DFT results

Task: estimate the r²SCAN result for Fe4Mn (Fmmm, #69).
Answer: largest magnetic moment from the spin density integrated over an atomic sphere 3.25 μ_B

Task: estimate the r²SCAN result for orthorhombic copper(II) niobate.
Answer: largest magnetic moment from the spin density integrated over an atomic sphere 0.69 μ_B and energy difference E_non-AM − EAM between the most stable non-altermagnetic and altermagnetic orders -4.7 meV per magnetic atom

Task: estimate the r²SCAN result for ZnCo2Cr (P4/mmm, #123).
Answer: largest magnetic moment from the spin density integrated over an atomic sphere 1.79 μ_B

Q: What does r²SCAN give for PdGeF6 (R-3)?
A: The largest magnetic moment from the spin density integrated over an atomic sphere is 1.47 μ_B.

Q: What does r2SCAN+U give for maricite sodium nickel orthophosphate (Pnma, #62)?
A: The largest magnetic moment from the spin density integrated over an atomic sphere is 1.72 μ_B, the average spin splitting within 1 eV below the valence band maximum is 0.018 eV, the average spin splitting in the lowest 1 eV of unoccupied states is 0.003 eV and the energy difference E_non-AM − EAM between the most stable non-altermagnetic and altermagnetic orders is 1.2 meV per magnetic atom.

Q: What does r2SCAN+U give for CaPuO2I (P21/m)?
A: The largest magnetic moment from the spin density integrated over an atomic sphere is 4.19 μ_B and the energy difference E_non-AM − EAM between the most stable non-altermagnetic and altermagnetic orders is -8.5 meV per magnetic atom.

Task: estimate the r²SCAN result for Cr4Al3 (I4/mmm).
Answer: largest magnetic moment from the spin density integrated over an atomic sphere 2.37 μ_B

In experiments on CuCaO2 (P4/mmm), the ordered moment is 0.51 μB (for Cu).
Task: estimate the r²SCAN result for CuCaO2 (Cmmm, #65).
Answer: largest magnetic moment from the spin density integrated over an atomic sphere 0.52 μ_B

Task: estimate the r²SCAN result for Ir6Ca4O19 (I23, #197).
Answer: largest magnetic moment from the spin density integrated over an atomic sphere 0.64 μ_B

Task: estimate the r²SCAN result for Ga2AgIr2MnTi2 (P-4m2, #115).
Answer: largest magnetic moment from the spin density integrated over an atomic sphere 3.51 μ_B

Task: estimate the r2SCAN+U result for Rh2CuO6 (P42/mnm, #136).
Answer: largest magnetic moment from the spin density integrated over an atomic sphere 0.89 μ_B and energy difference E_non-AM − EAM between the most stable non-altermagnetic and altermagnetic orders -14 meV per magnetic atom

Q: What does r2SCAN+rVV10 give for Sc2CeCs3Te6 (C2/m, #12)?
A: The largest magnetic moment from the spin density integrated over an atomic sphere is 1.04 μ_B.

Q: What does r2SCAN+U give for TiNaCl2F2 (C2/c, #15)?
A: The largest magnetic moment from the spin density integrated over an atomic sphere is 0.66 μ_B, the average spin splitting within 1 eV below the valence band maximum is 0.019 eV, the average spin splitting in the lowest 1 eV of unoccupied states is 0.032 eV and the energy difference E_non-AM − EAM between the most stable non-altermagnetic and altermagnetic orders is 0.0 meV per magnetic atom.

Q: What does r²SCAN give for Pt5Pd4Mn4 (I4/m, #87)?
A: The largest magnetic moment from the spin density integrated over an atomic sphere is 4.09 μ_B and the energy difference E_non-AM − EAM between the most stable non-altermagnetic and altermagnetic orders is -30 meV per magnetic atom.

Q: What does r²SCAN give for UCuBaS4 (P21/m, #11)?
A: The largest magnetic moment from the spin density integrated over an atomic sphere is 1.91 μ_B.

Task: estimate the r²SCAN result for AuMgGd (P-62m, #189).
Answer: largest magnetic moment from the spin density integrated over an atomic sphere 7.24 μ_B